Within PET-OMAD-S (machine-learned potential), GaKS3 in #36 is found to have a ΔEf of -0.42 eV/atom.
Within DFT (PBEsol), InYSe2 in #166 is found to have a Debye temperature (elastic) of 236.0 K.
Within M11, MgCd2HgSeTe3 in Cm is found to have a calculated E_gap of 5.49 eV.
Ti3Sb in Pm-3n was studied in HSE06 hybrid DFT (remark: without LO-TO splitting), where its maximum zone-center phonon frequency (no LO-TO splitting) equals 342 cm^-1.
Hg3Cd3Se5Te in #156 (under biaxial strain of -1.5% in the (10-10) plane) was studied in DFT-LDA, where its volume equals 28.4 Å³/atom.
Pb2SnCGe2 in #119 (+5.4% shear deformation between [001] and [110]) was studied in r2SCAN meta-GGA, where its mean nearest-neighbour distance equals 2.508 Å, its shortest C–X distance (X in the first shell) equals 2.408 Å and its longest C bond length in the first coordination shell equals 2.436 Å.
Within HSE06 hybrid DFT, GaYN2 in #115 is found to have a calculated lowest direct band-gap energy E_dir of 2.913 eV.
Within GFN1-xTB (tight binding), Ge9C in #160 (uniaxial strain ε = -0.8% along [0001]) is found to have a volume of 22.0 Å³/atom.
Within DFT (PBEsol), BiSnCdSb in #24 is found to have a volume of 35.8 Å³/atom.
Within r2SCAN meta-GGA, Rb3K3OSe2 in Fmm2 is found to have a calculated E_gap of 1.87 eV.
Within r2SCAN meta-GGA, AlGa6AsSb6 in #44 (uniaxial strain ε = -1% along [100]) is found to have a volume of 27.8 Å³/atom.
Sn2NiRuV2 in #122 was studied in MACE-MPA-0 (machine-learned potential), where its min. optical phonon freq. at Γ (imag. as negative) equals 79.37 cm^-1.
Within PET-OMat-S (machine-learned potential), In2Zn2Ag2TeSe5 in #1 is found to have a ΔEf of -0.47 eV/atom.
Within vdW-DF-C09, Pd2Ni in I4/mmm (+3% uniaxial strain along [001]) is found to have a DOS within ~0.2 eV of EF of 1.603 states/eV per atom, a mean magnitude of the group velocity on the Fermi surface of 2.708 10⁵ m/s, a spin polarisation in the vicinity of the Fermi level of -72.52 % and a highest spin magnetic moment among all atomic sites of 0.859 μB.
Within r2SCAN meta-GGA, LaRb3I6 in #12 is found to have a volume of 53.3 Å³/atom.
Mo2HfN2 in #71 was studied in MS-B86bl, where its volume equals 11.9 Å³/atom.